DFT results

MACE-MPA-0 (machine-learned potential) run on PtS2Se2Sn, 2D sheet finished: energy of mixing from SnPtSe4 and SnPtS4 as such sheets = -15.09 meV/atom
MACE-MPA-0 (machine-learned potential) run on SnPtSeS3, sheet finished: energy of mixing from SnPtSe4 and SnPtS4 as such sheets = -8.005 meV/atom